crystal; theory; remark; result
Hg₀.₁₂₅Zn₀.₅Cd₀.₃₇₅S/AlAs interface (substrate: GaAs(110)); HSE06 + spin-orbit coupling; this method failed a lab check: barrier for electrons; conduction band offset Ec(second layer) − Ec(first layer) 0.693 eV
MgSe0.8125Te0.1875/In0.9375Al0.0625As0.9375P0.0625 on ZnSe0.3125Te0.6875(110); HSE06 + spin-orbit coupling; this method failed a lab check: barrier for electrons; conduction band offset Ec(second layer) − Ec(first layer) -1.124 eV
AlGaAs (25% Al)/AlGaAs (56.25% Al) interface (substrate: GaAs(001)); HSE06 + spin-orbit coupling; -; "conduction band offset Ec(second layer) − Ec(first layer) 0.152 eV; valence band offset Ev(first layer) − Ev(second layer) 0.181 eV; computed band gap of the first layer 1.623 eV; computed band gap of the second layer 1.956 eV"
InAlP (12.5% In)/AlAsP (68.75% P) interface (substrate: GaP(001)); HSE06 + spin-orbit coupling; -; "conduction band offset Ec(second layer) − Ec(first layer) -0.027 eV; valence band offset Ev(first layer) − Ev(second layer) -0.124 eV; computed band gap of the first layer 2.093 eV; computed band gap of the second layer 1.942 eV"
AlAsSb (93.75% Sb)/InGaSb (12.5% In) interface (substrate: GaSb(001)); HSE06 + spin-orbit coupling; -; "conduction band offset Ec(second layer) − Ec(first layer) -0.522 eV; valence band offset Ev(first layer) − Ev(second layer) -0.527 eV; computed band gap of the first layer 1.502 eV; computed band gap of the second layer 0.453 eV"
AgTa₀.₇₅Sb₀.₂₅O₃/Ca₀.₅Pb₀.₅TiO₃ interface (substrate: SrTiO₃(001)); a dielectric-dependent hybrid + spin-orbit coupling; this method failed a lab check: barrier for electrons; conduction band offset Ec(second layer) − Ec(first layer) -0.211 eV
Ba0.5Ca0.5Sn0.5Ti0.5O3/KNbO3 on SrTiO3(001); a dielectric-dependent hybrid + spin-orbit coupling; this method failed a lab check: barrier for electrons; conduction band offset Ec(second layer) − Ec(first layer) -1.851 eV
Al₀.₅₆₂₅Ga₀.₄₃₇₅As₀.₄₃₇₅Sb₀.₅₆₂₅/GaAsSb (25% Sb) interface (substrate: InP(001)); HSE06 + spin-orbit coupling; -; "conduction band offset Ec(second layer) − Ec(first layer) -0.748 eV; valence band offset Ev(first layer) − Ev(second layer) -0.100 eV; computed band gap of the first layer 1.449 eV; computed band gap of the second layer 0.600 eV"
Si0.8125Ge0.1875/Si0.9375Sn0.0625 on Si0.9375Sn0.0625(001); HSE06 + spin-orbit coupling; -; "conduction band offset Ec(second layer) − Ec(first layer) -0.007 eV; valence band offset Ev(first layer) − Ev(second layer) -0.004 eV; computed band gap of the first layer 0.969 eV; computed band gap of the second layer 0.959 eV"
In₀.₁₂₅Ga₀.₈₇₅As₀.₈₇₅P₀.₁₂₅/AlAsP (12.5% P) interface (substrate: AlAs₀.₇₅P₀.₂₅(001)); HSE06 + spin-orbit coupling; -; "conduction band offset Ec(second layer) − Ec(first layer) 0.053 eV; valence band offset Ev(first layer) − Ev(second layer) 0.646 eV; computed band gap of the first layer 1.253 eV; computed band gap of the second layer 1.951 eV"
Ba0.5Pb0.5TiO3/SrSnO3 on SrSnO3(001); a dielectric-dependent hybrid + spin-orbit coupling; this method failed a lab check: barrier for electrons; conduction band offset Ec(second layer) − Ec(first layer) 0.226 eV
GaAsSb (87.5% Sb)/AlGaSb (6.25% Al) interface (substrate: InAs(001)); HSE06 + spin-orbit coupling; -; "conduction band offset Ec(second layer) − Ec(first layer) 0.175 eV; valence band offset Ev(first layer) − Ev(second layer) -0.010 eV; computed band gap of the first layer 0.487 eV; computed band gap of the second layer 0.652 eV"
CdS0.625Se0.375/Hg0.4375Zn0.5625Se on Hg0.4375Zn0.5625Se(001); HSE06 + spin-orbit coupling; -; "conduction band offset Ec(second layer) − Ec(first layer) -0.249 eV; valence band offset Ev(first layer) − Ev(second layer) -0.488 eV; computed band gap of the first layer 1.732 eV; computed band gap of the second layer 0.996 eV"
HgMgS (6.25% Hg)/ZnSe interface (substrate: ZnSe(001)); HSE06 + spin-orbit coupling; -; "conduction band offset Ec(second layer) − Ec(first layer) -0.145 eV; valence band offset Ev(first layer) − Ev(second layer) -1.339 eV; computed band gap of the first layer 3.808 eV; computed band gap of the second layer 2.323 eV"
Hg0.625Mg0.375Te/CdTe on CdTe(110); HSE06 + spin-orbit coupling; -; "conduction band offset Ec(second layer) − Ec(first layer) 0.416 eV; valence band offset Ev(first layer) − Ev(second layer) 0.089 eV; computed band gap of the first layer 0.762 eV; computed band gap of the second layer 1.266 eV"
β-(Al0.75Ga0.25)2O3/β-(Al0.625Ga0.375)2O3 interface (substrate: β-(Al0.75Ga0.25)2O3(001)); a dielectric-dependent hybrid + spin-orbit coupling; -; "conduction band offset Ec(second layer) − Ec(first layer) -0.195 eV; computed band gap of the first layer 7.041 eV; computed band gap of the second layer 6.755 eV"
AlAsSb (68.75% Sb)/InAlAs (75% In) interface (substrate: InP(110)); HSE06 + spin-orbit coupling; -; "conduction band offset Ec(second layer) − Ec(first layer) -0.537 eV; valence band offset Ev(first layer) − Ev(second layer) 0.258 eV; computed band gap of the first layer 1.180 eV; computed band gap of the second layer 0.900 eV"
In₀.₈₁₂₅Al₀.₁₈₇₅As₀.₅P₀.₅/InAsP (43.75% P) interface (substrate: InP(001)); HSE06 + spin-orbit coupling; -; "conduction band offset Ec(second layer) − Ec(first layer) -0.286 eV; valence band offset Ev(first layer) − Ev(second layer) -0.193 eV; computed band gap of the first layer 1.245 eV; computed band gap of the second layer 0.767 eV"
InAlSb (6.25% In)/InAsSb (6.25% Sb) interface (substrate: GaSb(001)); HSE06 + spin-orbit coupling; -; "conduction band offset Ec(second layer) − Ec(first layer) -1.385 eV; valence band offset Ev(first layer) − Ev(second layer) 0.191 eV; computed band gap of the first layer 1.402 eV; computed band gap of the second layer 0.208 eV"
BiInO3/Ba0.5Sr0.5ZrO3 on BiInO3(001); a dielectric-dependent hybrid + spin-orbit coupling; this method failed a lab check: barrier for electrons; conduction band offset Ec(second layer) − Ec(first layer) 0.984 eV
In0.1875Ga0.8125N/Al0.0625Ga0.9375N on ZnO(0001); HSE06 + spin-orbit coupling; -; "conduction band offset Ec(second layer) − Ec(first layer) 0.525 eV; computed band gap of the first layer 2.402 eV; computed band gap of the second layer 3.141 eV"
β-(Al0.25Ga0.75)2O3/β-(Al0.625Ga0.375)2O3 interface (substrate: β-(Al0.625Ga0.375)2O3(001)); a dielectric-dependent hybrid + spin-orbit coupling; -; "conduction band offset Ec(second layer) − Ec(first layer) 0.817 eV; computed band gap of the first layer 5.703 eV; computed band gap of the second layer 6.701 eV"
ZnSeTe (6.25% Te)/HgZnSe (31.25% Hg) interface (substrate: ZnSe₀.₉₃₇₅Te₀.₀₆₂₅(001)); HSE06 + spin-orbit coupling; -; "conduction band offset Ec(second layer) − Ec(first layer) -0.759 eV; valence band offset Ev(first layer) − Ev(second layer) -0.155 eV; computed band gap of the first layer 2.180 eV; computed band gap of the second layer 1.266 eV"
Ba₀.₅Pb₀.₅HfO₃/Ba₀.₅Pb₀.₅SnO₃ interface (substrate: Ba₀.₅Pb₀.₅HfO₃(001)); a dielectric-dependent hybrid + spin-orbit coupling; this method failed a lab check: barrier for electrons; conduction band offset Ec(second layer) − Ec(first layer) -2.137 eV